[r2SCAN-L] AlNb₃ (P4/mmm, no. 123), strained +4.5% in shear between [110] and [001]: DOS near EF (about ±0.2 eV) = 0.654 states/eV per atom